[SCAN] BaMgTe₂ (space group R3m): theoretical E_g = 1.74 eV
[PET-OMAD-S (machine-learned potential)] MgAuAl (space group Cmcm): cell volume per atom = 17.9 Å3/atom
[HSEsol] BaMnWO₆ (space group P312), uniaxial strain ε = +1% along [11-20]: max. atomic spin moment m_s = 2.947 μ_B
[GLLB-SC] SiGe (space group P4₃22), +2.4% strain along the [001] axis, no transverse cell relaxation: theoretical min. direct gap = 0.815 eV